At the r2SCAN+rVV10 level, the band of the antisymmetric Si-C stretch of CH3 bonded to Ru and Si (one mode per cell) at the reacting site before the step Cl* + SiMe3* → SiMe3Cl (earlier: SiMe3Cl dissociates at its bond to Cl) on clean Ru(0001) (lateral cell size 1.0 nm²) (remark: not checked against measurements) shows an infrared intensity (per cell, field normal to the surface) of 0.1 km/mol.
According to r2SCAN+rVV10, the reaction Si-O + H2 → Si-H + H-O of one molecule with one Si-O bond in SiO2 (amorphous) (scission of one 1.64 Å bond chosen for its low-energy product, with 4 O around the attacked silicon and 2 Si subtending 157° at the leaving oxygen) (remark: this method missed its lab check on reaction energies; a learned potential made the glass) has a reaction energy (from the free gas and the empty glass, negative if favourable) of 0.27 eV.